First-principles data

| Crystal | Symmetry | System | Functional | Remark | Result |
|---|---|---|---|---|---|
| RuSi2V5 | #115 | - | WC | - | mean density of states in a window of roughly ±0.2 eV centred on EF 0.529 states/eV per atom |
| ordered RhIn0.2Al0.8 | #123 | - | r2SCAN+SOC | - | mean density of states in a window of roughly ±0.2 eV centred on EF 0.263 states/eV per atom |
| V3BC3 | Imm2 | - | hybrid DFT (HSE06) | - | mean density of states in a window of roughly ±0.2 eV centred on EF 0.469 states/eV per atom |
| Pt4Cu3 | I4/mmm | - | DFT (LDA) | - | mean density of states in a window of roughly ±0.2 eV centred on EF 1.037 states/eV per atom |
| CdMgTe4Zn2 | #119 | - | DFT-PBEsol | - | mean density of states in a window of roughly ±0.2 eV centred on EF 0.457 states/eV per atom |
| Ni3Sb | #194 | pressurized to 15 GPa | DFT (r2SCAN) | - | mean density of states in a window of roughly ±0.2 eV centred on EF 0.671 states/eV per atom |
| ordered Zr0.5Ti0.5Pd | #123 | under biaxial strain of -1.5% in the (001) plane, other dimensions fixed | LAK | - | mean density of states in a window of roughly ±0.2 eV centred on EF 0.818 states/eV per atom; average vF 4.134 10⁵ m/s; E(ε) − E(0) 7.582 meV/atom; avg. in-plane stress (+ = tension) -4.696 GPa |
| AgInSeTe | R3m | -1.2% biaxial strain in the (0001) plane | DFT (r2SCAN) | - | mean density of states in a window of roughly ±0.2 eV centred on EF 0.246 states/eV per atom; average vF 3.237 10⁵ m/s; E(ε) − E(0) 2.224 meV/atom; avg. in-plane stress (+ = tension) -0.901 GPa |
| hexagonal zirconium(II) oxide | #189 | pressurized to 5 GPa | hybrid DFT (HSE06) | - | mean density of states in a window of roughly ±0.2 eV centred on EF 0.016 states/eV per atom |
| cubic BaNbO3 | - | biaxially strained by +0.5% in the (111) plane | hybrid DFT (HSE06) | - | mean density of states in a window of roughly ±0.2 eV centred on EF 0.177 states/eV per atom |
| Al4Au3Co | #164 | keeping the CoAu3Sn4 lattice | DFT-PBEsol | - | mean density of states in a window of roughly ±0.2 eV centred on EF 0.607 states/eV per atom |
| Co2RuSi4 | #166 | - | DFT (r2SCAN) | - | mean density of states in a window of roughly ±0.2 eV centred on EF 0.479 states/eV per atom |
| CCdNi2Ru | #123 | - | AM05 | - | mean density of states in a window of roughly ±0.2 eV centred on EF 0.438 states/eV per atom |
| Ag2AlPd4Zn | #123 | - | WC | - | mean density of states in a window of roughly ±0.2 eV centred on EF 0.271 states/eV per atom |
| Co2MoNi3 | #187 | - | DFT-PBEsol | - | mean density of states in a window of roughly ±0.2 eV centred on EF 1.113 states/eV per atom; spin polarization near EF -48.61 %; maximum spin magnetic moment on a single atom 1.661 μB; mL (most magnetic element) 0.075 μB |
| Cu3S4Zr | #215 | biaxially strained by -1.5% in the (001) plane | TM | - | mean density of states in a window of roughly ±0.2 eV centred on EF 1.004 states/eV per atom |
| FeNi2Ag | P4/mmm | on the lattice of FePd2Ag | DFT-PBEsol | - | mean density of states in a window of roughly ±0.2 eV centred on EF 0.935 states/eV per atom; average vF 3.177 10⁵ m/s; spin polarization near EF -62.75 %; maximum spin magnetic moment on a single atom 2.870 μB; magnetocrystalline anisotropy energy (positive for an easy axis) -0.087 meV/atom; magnetocrystalline anisotropy constant K (K > 0 for an easy axis) -0.964 MJ/m³ |
| AgInPd2Sc4 | #166 | biaxially strained by -0.5% in the (11-20) plane | DFT-PBEsol | - | mean density of states in a window of roughly ±0.2 eV centred on EF 0.726 states/eV per atom; E(ε) − E(0) 0.492 meV/atom; avg. in-plane stress (+ = tension) -0.765 GPa |
| Au4Si | #87 | - | DFT (r2SCAN) | - | mean density of states in a window of roughly ±0.2 eV centred on EF 0.281 states/eV per atom |
| Ag7Cu3 | #12 | pressurized to 8 GPa | hybrid DFT (HSE06) | - | mean density of states in a window of roughly ±0.2 eV centred on EF 0.222 states/eV per atom |
| Ag2Ca | #74 | biaxially strained by +2% in the (001) plane | DFT-PBEsol | doubtful: the k-mesh, or the interpolation on it, may be too coarse | mean density of states in a window of roughly ±0.2 eV centred on EF 0.390 states/eV per atom |
| AgCoTi | #107 | pressurized to 7.5 GPa | DFT-PBEsol | - | mean density of states in a window of roughly ±0.2 eV centred on EF 0.622 states/eV per atom; average vF 2.618 10⁵ m/s |
| AgAuGa2La | #129 | keeping the LaRhAuGa2 lattice | r2SCAN+rVV10 | - | mean density of states in a window of roughly ±0.2 eV centred on EF 0.542 states/eV per atom |
| ZrMnGe | I4/mmm | - | PBEsol+SOC | - | mean density of states in a window of roughly ±0.2 eV centred on EF 0.723 states/eV per atom; maximum spin magnetic moment on a single atom 1.899 μB; largest magnitude of the atomic orbital moment μL 0.015 μB |